Q: What does r2SCAN meta-GGA give for monocalcium aluminate [P2_1/m, no. 11]?
A: The crystallographic density D_x is 3.48 g/cm^3 and the cohesive energy per atom is 6.26 eV atom⁻¹.
In experiments on CaAl2O4 (P21/c), the density is 2.98 g/cm³ (printed as relative density).

Task: estimate the DFT (PBE) result for Rb2BaVI6 [P2_1/c, no. 14].
Answer: crystallographic density D_x 4.13 g/cm^3, energy above the convex hull of competing phases 55 meV/atom and cohesive energy per atom 2.92 eV atom⁻¹

Task: estimate the r2SCAN meta-GGA result for RbCrH3 [P6_3/mmc, no. 194].
Answer: crystallographic density D_x 2.81 g/cm^3, cohesive energy per atom 2.40 eV atom⁻¹ and density of states at the Fermi level 0.08 per eV per atom

Q: What does r2SCAN meta-GGA give for ZnHfN2 [P2/m]?
A: The net magnetic moment μ is 0.00 μB/atom.

Task: estimate the r2SCAN meta-GGA result for calcium silicon nitride [Pna2_1, no. 33].
Answer: crystallographic density D_x 3.22 g/cm^3 and cohesive energy per atom 5.51 eV atom⁻¹

Q: What does r²SCAN+U+rVV10 give for TiV2I6 [P-31m, no. 162]?
A: The net magnetic moment μ is 0.00 μB/atom.

Task: estimate the r2SCAN meta-GGA result for CaTa2C3 [P-3m1, no. 164].
Answer: crystallographic density D_x 9.70 g/cm^3, cohesive energy per atom 7.23 eV atom⁻¹ and density of states at the Fermi level 0.161 per eV per atom

Task: estimate the DFT (PBE) result for yttrium sesquitelluride [P-31m, no. 162].
Answer: E_form -1.40 eV atom⁻¹

Q: What does HSE06 hybrid DFT give for BaPd2P4 [I4/mmm]?
A: The computed E_g is 0.00 eV.

Q: What does HSE06+D3 give for perovskite potassium copper trifluoride [I4/mcm, no. 140]?
A: The computed E_g is 4.47 eV.

Q: What does r2SCAN meta-GGA give for PtZnGa [P4_2/mmc, no. 131]?
A: The modulus of elasticity in shear is 14 GPa and the elastic modulus is 40 GPa.

Q: What does DFT (PBEsol) give for CaNb3O6 [Immm, no. 71]?
A: The E_form is -2.71 eV atom⁻¹.